formula  symmetry  method  result
InAu5Ag  C2/c  r2SCAN meta-GGA  mean Bader atomic volume of silver 17.7 Å3; mean Bader atomic volume of gold 19.9 Å3; mean Bader atomic volume of indium 17.5 Å3
ordered Mg0.25Zn0.75Ag  Pmm2  r2SCAN meta-GGA  mean Bader atomic volume of magnesium 6.2 Å3; mean Bader atomic volume of silver 19.9 Å3; mean Bader atomic volume of zinc 14.7 Å3
Ag3Fe2Br8  C2/m  r²SCAN+U+rVV10  mean Bader atomic volume of silver 19.3 Å3; mean Bader atomic volume of iron 14.0 Å3; mean Bader atomic volume of bromine 33.4 Å3
AuPdSc2  P4/mmm  r2SCAN meta-GGA  mean Bader atomic volume of scandium 10.9 Å3; mean Bader atomic volume of palladium 25.3 Å3; mean Bader atomic volume of gold 27.3 Å3
Zn3PdSr  Cmcm  r2SCAN meta-GGA  mean Bader atomic volume of strontium 19.0 Å3; mean Bader atomic volume of palladium 25.2 Å3; mean Bader atomic volume of zinc 18.6 Å3
RbKCaCl4  I4mm  r²SCAN+rVV10  mean Bader atomic volume of rubidium 29.8 Å3; mean Bader atomic volume of potassium 24.1 Å3; mean Bader atomic volume of calcium 12.2 Å3; mean Bader atomic volume of chlorine 36.8 Å3
Pt5BaSi12  C2/m  r2SCAN meta-GGA  mean Bader atomic volume of barium 23.1 Å3; mean Bader atomic volume of platinum 23.5 Å3; mean Bader atomic volume of silicon 13.8 Å3
Ga5Pd5La2  Pmmm  r2SCAN meta-GGA  mean Bader atomic volume of lanthanum 21.5 Å3; mean Bader atomic volume of palladium 19.0 Å3; mean Bader atomic volume of gallium 16.5 Å3
Sc5GeS4  I4/m  r2SCAN meta-GGA  mean Bader atomic volume of scandium 10.9 Å3; mean Bader atomic volume of germanium 28.6 Å3; mean Bader atomic volume of sulfur 25.2 Å3
Al2Zn6Ag  C2/m  r2SCAN meta-GGA  mean Bader atomic volume of silver 21.4 Å3; mean Bader atomic volume of zinc 16.5 Å3; mean Bader atomic volume of aluminum 12.2 Å3
Ni2Mg3Y4  P2/m  r2SCAN meta-GGA  mean Bader atomic volume of yttrium 20.4 Å3; mean Bader atomic volume of magnesium 25.6 Å3; mean Bader atomic volume of nickel 29.0 Å3
Ni3CoY2As4  P-4m2  r2SCAN meta-GGA  mean Bader atomic volume of yttrium 15.0 Å3; mean Bader atomic volume of cobalt 13.4 Å3; mean Bader atomic volume of nickel 13.2 Å3; mean Bader atomic volume of arsenic 19.0 Å3
Rh9RuFe2  P4/mmm  r2SCAN meta-GGA  mean Bader atomic volume of iron 10.0 Å3; mean Bader atomic volume of ruthenium 13.3 Å3; mean Bader atomic volume of rhodium 14.4 Å3
C14H12F2N6O2S  P-1  r²SCAN+rVV10  mean Bader atomic volume of carbon 9.3 Å3; mean Bader atomic volume of hydrogen 5.8 Å3; mean Bader atomic volume of oxygen 17.4 Å3; mean Bader atomic volume of nitrogen 15.4 Å3; mean Bader atomic volume of sulfur 5.5 Å3; mean Bader atomic volume of fluorine 15.7 Å3
NdNi2As2  I4/mmm  r2SCAN meta-GGA  mean Bader atomic volume of neodymium 19.1 Å3; mean Bader atomic volume of nickel 12.7 Å3; mean Bader atomic volume of arsenic 19.3 Å3
Al2Pd5Ti  I4/mmm  r2SCAN meta-GGA  mean Bader atomic volume of titanium 10.0 Å3; mean Bader atomic volume of palladium 18.7 Å3; mean Bader atomic volume of aluminum 6.1 Å3